a single Cu adatom on I-covered Co(0001) (θ_I = 0.25 ML) was studied in RPBE (remark: the added element's arrangement is assumed), where its nearest Co neighbor distance in the transition-state geometry of the most favorable hop equals 2.42 Å, its height above the topmost atom of the clean surface at the saddle point of the lowest-barrier hop equals -0.13 Å, its Bader charge at the transition state of the lowest-barrier hop equals 0.28 e and its size of the adatom's Hirshfeld spin moment at the activated state of the easiest hop equals 0.03 μ_B.